Calculated properties

Task: estimate the DFT (PBEsol) result for Rb3TeO3F3 [R3].
Answer: static dielectric constant 7.6

Task: estimate the DFT (PBEsol) result for 4H-germanium carbide.
Answer: static dielectric constant 11.0

Q: What does DFT (r2SCAN) give for HfOS [P213]?
A: The static dielectric constant is 15.4.

Task: estimate the DFT (r2SCAN) result for InAlO3 [R3c] (-1% biaxial strain in the (10-10) plane).
Answer: static dielectric constant 12.8

Q: What does DFT (PBEsol) give for MgZn₅S₄Te₂ [R3]?
A: The static dielectric constant is 9.6.

Q: What does DFT (PBEsol) give for BaSrO2 [P-6m2]?
A: The static dielectric constant is 18.6.

Q: What does N12 give for potassium hexafluoroantimonate [R3̄]?
A: The static dielectric constant is 7.5.

Q: What does DFT (PBEsol) give for Sc2InSbO6 [R3]?
A: The static dielectric constant is 36.1.